DFT results

1. TmMgAgAs2 in P3m1, trigonal, carriers: holes: a model fitted to full electron-phonon transport (PBEsol, on bands fitted to HSE06's) maximum p-type power factor 14 μW/(cm K²)
2. Li4In3AlSi4 in P-43m, carriers: holes: a model fitted to full electron-phonon transport (PBEsol, on bands fitted to HSE06's, with spin-orbit coupling) maximum p-type power factor 67 μW/(cm K²)